DFT results

Formula  Symmetry  System  Theory  Mean distance to the nearest neighbour [Å]  Distance between the film's outermost nuclei [Å]  Shortest distance between two atoms [Å]
AuBa₈In₂(110) surface  C2/m, #12  slab thickness = 11.2 Å  DFT (r2SCAN)  3.443  10.81  3.277